corundum-type In2O3 (space group R-3c, #167)
functional: G₀W₀@r2SCAN
onset energy of fast electron-initiated impact ionization (G0W0): 10.89 eV
calculated G0W0 band gap used for the impact ionization rates: 3.06 eV
onset energy of fast impact ionization for holes (G0W0): 11.2 eV
G0W0 quasiparticle lifetime of electrons 15 eV above the conduction band minimum: 2.95 fs
experiment: optical gap = 3.7 eV (corundum (α))

ordered Cs0.5K0.5ClO4 (space group R-3m, #166)
functional: r2SCANh
calculated minimum direct band gap: 7.75 eV
calculated band-gap energy (incl. SOC): 7.74 eV
theoretical density: 3.00 g/cc
E_hull (compound itself excluded from the hull): 40 meV atom⁻¹